According to r2SCAN, CaPtAs [Pmc2₁] has a lattice parameter a of 4.392 Å, a lattice parameter b of 8.670 Å and a lattice parameter c of 6.712 Å.